{"formula": "FePtNi2", "sg": "Pmm2", "case": "-4.5% biaxial strain in the (001) plane", "xc": "DFT (PBE)", "density of states within about 0.2 eV of the Fermi level [states/eV per atom]": 0.878, "spin polarisation near the Fermi level [%]": -55.46, "largest spin moment on one atom [μB]": 2.963, "energy relative to the unstrained cell [meV/atom]": 50.37, "mean in-plane stress, positive in tension [GPa]": -15.36}
{"formula": "Sn₂NiAg₅", "sg": "Pmm2", "case": "under uniaxial strain of +2.4% in the [001] direction, other dimensions fixed", "xc": "RPBE", "density of states within about 0.2 eV of the Fermi level [states/eV per atom]": 0.401, "energy relative to the unstrained cell [meV/atom]": 3.447, "uniaxial stress, positive in tension [GPa]": 2.064}